Calculated properties

1. bare rutile TiO2(110), F atom (in F4Mo; bonded to Mo; F-Mo 1.85 Å; one of 2 alike) of reacted MoF6 (split into F4MoO (with O from the slab, on O and Ti) and 2 × F (on Ti)), coverage 0.87 per nm²: r²SCAN ΔSCF on r²SCAN+rVV10 geometries (remark: not checked against measurements; other products may be lower) ΔBE(F 1s) vs. F bonded to Mo in MoF6(g) -3.05 eV, F 1s CLS in the initial-state approximation, relative to F bonded to Mo in isolated MoF6 molecules -1.69 eV, screening contribution to the F 1s binding energy shift with respect to F bound to Mo in gaseous MoF6 -1.36 eV
2. aqueous hydrolysis of the Si-O bond of Si(NH2)(OH)2-OSiH3 (SiON cluster model) assisted by H3PO4, 3 additional explicit water molecules, 1 M etchant, associative pathway, not the lowest path found: LC-ωPBE-D3(BJ)/SMD//B3LYP-D4 (remark: this method missed its lab check) overall free-energy barrier ΔG‡ (25 °C, largest climb from the reactants or any earlier minimum) 63.8 kJ mol⁻¹
3. N on O's site near the interface of amorphous Al2O3 on amorphous InGa3Zn2O8, 0.7 Å into the amorphous Al2O3 from interface 1, at a site bonded to 3 Al: HISS (remark: one site in one model; a metastable level in HSE06; includes a wider rearrangement of the stack; not converged with the cell's size; the same calculation in HSE06 missed its lab check) Fermi level above the amorphous InGa3Zn2O8 VBM at which charge states +2 and +1 have equal formation energy 1.67 eV
4. thermal ALD of CuAl2 on Al/Cu-terminated θ-CuAl2(101) from Cu(P(CH3)3)Cp, then Al(CH3CH(CH2)CH3)3, doses: 10 Pa for 2 s then 100 Pa for 10 s, with 5 s purges: a mean-field microkinetic model on optB88-vdW//rev-vdW-DF2 (worse than guessing on published processes) (remark: this model missed its lab check; the precursor already loosens a ligand as it lands; the model has no sink for the precursor's carbon, so any that stays limits growth; saturation is unsure, as dense layers rebuild the surface; self-limited growth, off the film's composition; the amount may depend on the film's assumed reach) net growth per cycle (GPC) of Al at 100 °C 2.7 atoms/nm², net growth per cycle (GPC) of Cu at 100 °C 12 atoms/nm²
5. Br-terminated Si(100)-(2×1) (one Br per dimer atom), one impact of a neutral 5 eV F atom, vertical incidence, aimed 0.1 Å from the highest Si, line passing 0.77 Å from an Br at z = +2.1 Å and 0.10 Å from an Si at z = 0 (z up from the top), slab 0 K, at the projectile's peak force: r²SCAN (remark: not checked against measurements; one trajectory, not a mean) potential energy change ΔE_pot from the resting slab and far-off projectile 2.80 eV
6. hafnium(IV) oxide, primary knock-on hafnium atom, P2₁/c baddeleyite, a < b < c, β = 99°, CN = 7 (O), 192-atom box at 0 K, primary knock-on aimed ~3° off [010], 38° from any bond direction, straight-line track 1.3 Å from the O atom lying 1.6 Å ahead, E_PKA = 42.8 eV, single trajectory: r²SCAN molecular dynamics E_kin of the PKA at 92.12 fs 2.15 eV, E_kin of the PKA at 137.05 fs 0.70 eV, E_kin of the PKA at 207.14 fs 0.26 eV, E_kin of the PKA at 311.03 fs 0.13 eV, E_kin of the PKA at 465.94 fs 0.04 eV
7. the reaction HCOOH* → CHOH* + O* on Mo(110) precovered with 2.3 (EtCp) per nm², 1.75 nm² cell: RPBE//rev-vdW-DF2 (remark: any barrier to entering the layer is left out) transition-state level on the energy profile, with the gas-phase reactant as zero 0.24 eV
8. bilayer of GaSe-type GaInSe2 (Se-Ga-In-Se from the bottom) on GaSe-type GaInSe2 (Se-In-Ga-Se from the bottom) in AbbA AccA stacking, stacking notation starts at the bottom, capitals mark anions: DFT-LDA (remark: not checked against measurements) ΔE relative to AbbA BaaB stacking 68.16 meV per unit cell, spacing of the atomic planes bounding the van der Waals gap 3.824 Å